First-principles data

PBEsol predicts that Rh2Pt4In3Sn5 [Pm, monoclinic] has a ΔHf of -0.46 eV atom⁻¹. r²SCAN predicts that MgSc2Ni [P4/mmm, tetragonal] has a ΔHf of -0.28 eV atom⁻¹.